We ran r2SCAN+rVV10//rev-vdW-DF2 on the reaction CH2CC* + O* → CHCC* + OH* on Ru(10-11) (remark: not checked against measurements) and found that its ΔEr (each adsorbed species calculated separately) is 0.30 eV.